Calculated properties

## amorphous Ga-Zn oxide (Ga:Zn = 1:5), O atom (bonded to 2 Ga and 1 Zn; to 2 Ga and 2 Zn without the defect; 2.78 Å from the defect) at an O vacancy (charge +2; the missing O was bonded to 2 Ga and 1 Zn; nearest metals Zn at 2.3 Å, Ga at 2.9 Å, Ga at 2.9 Å, Zn at 3.0 Å and Zn at 3.2 Å)
LAK on r2SCAN geometries results
remark: such values missed their lab check; a learned potential made the glass; includes a lasting rearrangement of the glass
¹⁷O quadrupolar coupling constant C_Q: 5.67 MHz

## amorphous In-Ga-Zn oxide (In:Ga:Zn = 1:3:6), O atom (bonded to 1 Ga and 2 Zn; 3.33 Å from the defect) at an O vacancy (charge 0; the missing O was bonded to 1 Ga and 3 Zn; nearest metals Ga at 1.6 Å, Zn at 1.7 Å, Zn at 1.8 Å, Zn at 2.7 Å and Zn at 3.0 Å)
HSE06 on r2SCAN geometries results
remark: such values missed their lab check; a learned potential made the glass
¹⁷O quadrupolar coupling constant C_Q: 5.39 MHz